## MoAl2O6 (P42/mnm), (100) facet, 9.0-Å-thick slab
HSE12s results
computed E_g^dir: 2.088 eV

## Hg4MgTe5 (R3m), (010) facet, 9.2-Å-thick slab
HISS results
computed E_g^dir: 1.814 eV

## AlInTe3 (Cc), (010) facet, 19.3-Å-thick slab
HSE06 hybrid DFT results
computed E_g^dir: 1.895 eV

## Al3InBAs5 (R3m), (11-20) facet, 3.9-Å-thick slab
HISS results
computed E_g^dir: 2.484 eV

## Bi2Ca2Sr2S (I4/mmm)
HSE12 results
computed E_g^dir: 1.395 eV
orientationally averaged effective hole mass (harmonic average): 0.249 m_e

## Mo2SeTe3 (Cm)
rSCAN results
computed E_g^dir: 1.101 eV

## AlYCO (P63mc), (11-20) facet, 6.9-Å-thick slab
r2SCAN+D3(BJ) results
computed E_g^dir: 1.866 eV

## Ga2SSeTe (Cm), (010) surface, 9.7 Å film
HSE06 hybrid DFT results
computed E_g^dir: 2.549 eV

## Pb2PdCl6 (P21/c), (001) surface, 16.1 Å film
HSE06 hybrid DFT results
computed E_g^dir: 2.990 eV

## AlBN2 (Pc), (010) facet, 11.3-Å-thick slab
DFT (PBEsol) results
computed E_g^dir: 3.179 eV

## Sr2Zn3O5 (Immm), (010) surface, 6.3 Å film
HSE06 hybrid DFT results
computed E_g^dir: 2.628 eV

## MgBaS2 (Pmmn)
mBEEF results
computed E_g^dir: 3.079 eV